Calculations on vanadium replacing W in tungsten carbide (P-6m2) (Δμi ≤ 0 and vacancy E_f ≥ 0 as the only bounds on the rich limits, no limits from other compounds) with RPBE on r²SCAN geometries (remark: not checked against measurements) yield a defect formation energy of dissolved V, W-rich chemical potentials, bulk V reference of 0.10 eV and a defect formation energy of dissolved V, C-rich chemical potentials, bulk V reference of -0.31 eV.
With DFT-HSE06, we obtain for Si replacing B (SiB) in zincblende boron nitride (charge 0, spin 1/2, about C3v symmetry, nucleus: Si with 4 N at 1.68 to 1.69 Å, part of the defect and with the most spin) (remark: this charge is never the stable one; the cell is far too small for this state; the isotropic part lacks core polarization) an A_iso(²⁹Si) of -7.74 MHz and a b(²⁹Si) (A∥ = a + 2b) of -4.54 MHz.
With HSE06 at r²SCAN's lattice, we obtain for N on O's site next to Ta on Hf's site in HfO2 (Pca21) (charge +1, at a 3-fold site of O, C1 symmetry) a length of the defect's N-Ta bond of 1.999 Å.
With ωB97M-V//r²SCAN+rVV10, we obtain for the reaction Cd* + 2 F* + 2 H(Me2amd)(g) → Cd vacancy + Cd(Me2amd)2(g) + 2 HF(g) (Me2amd = N,N'-dimethylacetamidinate) at a top Cd atom (originally bonded to 7 F) on CdF2 (111) (A = 1.50 nm² per surface cell) (remark: r2SCAN+rVV10 missed its lab check on which materials etch) an overall reaction energy per atom removed of 4.58 eV.
Calculations on the gas-phase oxidative addition Rh(EtCp) + CH4 → RhH(EtCp)(CH3) with ωB97M-V//ωB97X-D3(BJ) (remark: this method missed its lab check on transition metals' reaction enthalpies) yield a heat of reaction ΔH at 298 K of -52.8 kJ mol⁻¹, a reaction Gibbs free energy (T = 100 °C, p = 1 bar) of 6.0 kJ mol⁻¹, a reaction Gibbs free energy (T = 200 °C, p = 1 bar) of 21.7 kJ mol⁻¹, a reaction Gibbs free energy (T = 300 °C, p = 1 bar) of 37.1 kJ mol⁻¹ and a reaction Gibbs free energy (T = 400 °C, p = 1 bar) of 52.3 kJ mol⁻¹.
Calculations on a C atom (bonded to H and 2 C, and to Si of the surface; one of 2 alike) of intact adsorbed CpH on bare NiSi(010), in the setting Pnma, whose b is the shortest axis (coverage 0.89 per nm²) with r²SCAN on r²SCAN+rVV10 geometries (remark: the thin slab distorts; the surface is metastable, as it has a lower form) yield a net Bader charge of the carbon atom in the ground state of -0.66 e, a Bader charge of C with the core hole (hole charge included) of -1.32 e, an adsorbate's uptake of Bader electrons in response to core ionisation (overstates the charge transfer) of 0.54 and a range (max − min) of C 1s shifts over like atoms in the initial-state approximation of 0.15 eV.
With RPBE, we obtain for gallium oxide (R-3c) (corundum phase, relaxed shear deformation on the (0001) plane in the [-1100] direction) (remark: not checked against measurements; in r2SCAN an instability sets in before the peak) a shear strain (engineering) at peak stress of 19.1 %.
With r²SCAN on HSE06 geometries, we obtain for the P–O complex (P_C–O_i) in 4H-silicon carbide (4H polytype, charge 0, spin 1/2, on the quasi-cubic site of C, about C1 symmetry, nucleus: C with 4 Si at 1.86 to 1.90 Å, 5.4 Å from the atom with the most spin) (remark: this charge is never the stable one; probably depends on the cell's size; sensitive to the k-mesh; rough, as it's sensitive to the k-mesh; in a test radical the isotropic part was over 25% off the all-electron value) an A_iso(¹³C) of 37.2 MHz and a b(¹³C) (where A∥ = a + 2b) of 0.80 MHz.
With LAK on r²SCAN geometries, we obtain for an O vacancy with one H 3.4 Å away (charge 0; as H on metal; the missing O was bonded to 1 Ga and 3 Zn; the metals nearest to the vacant site are Zn at 1.8 Å, Ga at 1.8 Å, Zn at 2.9 Å, Zn at 3.4 Å and Zn at 3.4 Å) in amorphous InGaZnO_x (In/Ga/Zn molar ratio 1/1/2) (remark: not checked against measurements; a learned potential made the glass; this form is never the stable one in HSE06) a second-moment width √M2 of the full In, Ga and H ESR hyperfine envelope of 37.4 mT, an rms width of the whole ESR spectrum from In, Ga and H hyperfine coupling with the dominant nucleus omitted of 6.2 mT and a participation ratio (PR) of the spin density as a fraction of a roughly 160-atom cell of 0.048.
Calculations on nitrogen substituting for silicon with added hydrogen close to the interface between Si3N4 and Si(001) (Si side of interface 2, d = 9.0 Å) with DFT-HSE06 (remark: one site in one model; the passivant doesn't stay bonded at the defect; not checked against measurements) yield an energy gain on capture of a free H atom (positive if bound) without change of the charge state 0 of 3.00 eV, a H binding energy with respect to the isolated atom, Fermi energy at the valence-band edge of Si (positive if binding is favourable) of 2.89 eV, a hydrogen binding energy referenced to the free atom for a Fermi level in the middle of the silicon band gap (positive when bound) of 3.00 eV and an E_bind (isolated H atom reference, EF = E_CBM(Si), > 0 if bound) of 2.75 eV.
Calculations on Zn_Al at the 180° (10-10) domain wall in wurtzite AlN (IDB*-type inversion domain wall (zigzag), defect in the -1 charge state, areal defect density 1/185 Å⁻²) with HSE06 on r²SCAN+rVV10 geometries (remark: not checked against measurements; uncorrected for its images' field, which can attract the wall) yield a defect binding energy at the domain wall, where positive values favor binding of 0.053 eV and a magnitude of the energy change of the defect from one domain to the other of 0.000 eV.
Calculations on a Ga atom (bonded to 4 O at 1.85 to 1.92 Å) in amorphous InGaZnO_x (In/Ga/Zn molar ratio 2/1/1) (pristine structure from quench run 8) with HSE06 on r²SCAN geometries (remark: such values missed their lab check; a learned potential made the glass) yield a quadrupole interaction constant C_Q of the ⁷¹Ga nucleus of -16.9 MHz.